Calculated properties

| Compound | System | Theory | Remark | Result |
|---|---|---|---|---|
| gaseous BEtCl2 | name: dichloro(ethyl)borane | ωB97M-V//ωB97X-D3(BJ) | - | VIE 11.22 eV; ionization energy (adiabatic) 10.32 eV |
| gaseous OsO2 | name: osmium dioxide | CCSD(T)//ωB97X-D3(BJ) | - | VIE 10.16 eV |
| gaseous GeH2(CF3) | name: dihydrido(trifluoromethyl)germanium | r2SCAN-D4//ωB97X-D3(BJ) | not checked against measurements | VIE 9.40 eV; ionization energy (adiabatic) 8.50 eV; vertical first electron affinity 1.58 eV; AEA 2.36 eV; vertical detachment energy of the anion 2.96 eV |
| gaseous TiBr3 | name: titanium tribromide | PBE0-D3(BJ)//ωB97X-D3(BJ) | - | VIE 8.89 eV |
| gaseous ZnCpCl | name: chloro(cyclopentadienyl)zinc | PBE0-D3(BJ)//ωB97X-D3(BJ) | not checked against measurements | VIE 9.00 eV; adiabatic ionization energy (rearranged cation) 8.43 eV; adiabatic EA with rearrangement of the anion 0.69 eV; VDE of the rearranged anion 2.33 eV |
| gaseous TeCl4 | name: tellurium tetrachloride | r2SCAN-D4//ωB97X-D3(BJ) | not checked against measurements | VIE 10.19 eV; ionization energy (adiabatic) 9.84 eV; vertical first electron affinity 1.79 eV; vertical detachment energy of the anion 4.28 eV |
| gaseous InHMeCl | name: chlorohydrido(methyl)indium | CCSD(T)//ωB97X-D3(BJ) | not checked against measurements | VIE 10.26 eV; ionization energy (adiabatic) 9.35 eV; vertical first electron affinity 0.16 eV; AEA 0.94 eV; vertical detachment energy of the anion 1.83 eV |
| gaseous Bi(SH)3 | name: tris(sulfanyl)bismuth | CCSD(T)//ωB97X-D3(BJ) | not checked against measurements | VIE 9.12 eV; ionization energy (adiabatic) 8.59 eV; vertical first electron affinity 0.70 eV; AEA 1.51 eV; vertical detachment energy of the anion 2.82 eV |